Calculated properties

Calculations on KEuAlNbO6 (space group P1) with PBEsol yield a computed gap of the bands other than 4f, in the Hubbard-I limit of 3.1 eV.